- SnC (space group P63mc): PBEsol lattice parameter a 3.551 Å, length of lattice vector c 11.61 Å, calculated density 6.846 g/cm3, average nearest-neighbor distance 2.175 Å, shortest C–neighbor distance in the first coordination shell 2.174 Å, longest C–neighbour distance in the first coordination sphere 2.181 Å
- SnSSe, two-dimensional (2D) nanosheet: LDA lattice parameter a 3.687 Å, average nearest-neighbor distance 2.603 Å, thickness t measured between outermost atomic centres 3.044 Å
- potassium silver iodide (K₂AgI₃) (space group P-3m1): r2SCAN lattice parameter a 4.717 Å, length of lattice vector c 11.91 Å, calculated density 4.103 g/cm3, average nearest-neighbor distance 3.319 Å
- Cu3V2Sb4 (space group P63/mmc), -2.25% uniaxial strain along [1-100]: r2SCAN lattice parameter a 8.393 Å, length of lattice vector c 5.284 Å, calculated density 7.914 g/cm3, average nearest-neighbor distance 2.615 Å, shortest Cu–neighbor distance in the first coordination shell 2.642 Å, longest Cu–neighbour distance in the first coordination sphere 2.869 Å